First-principles data

formula  symmetry  theory  result
KLiSnF4  P21/m  r²SCAN + spin-orbit coupling  valence-band spin-splitting energy 0.00 meV; linear-in-k valence-band spin-splitting parameter 0.00 eV Å; conduction-band spin splitting 0.00 meV; conduction-band spin-splitting coefficient α 0.00 eV Å
zirconium copper arsenide ZrCu<sub>2</sub>As<sub>2</sub>  P-3m1, #164  DFT-r2SCAN  modulus of rigidity (G) 43.3 GPa; Young's modulus of elasticity 116 GPa; Poisson's ratio ν 0.34; mass density 7.14 g/cm3; bulk modulus of elasticity 119 GPa; A^U 1.3